DFT results

crystal; space group; functional; cell volume per atom [Å³ per atom]
HfSnO4; No. 65; DFT (r2SCAN); 12.3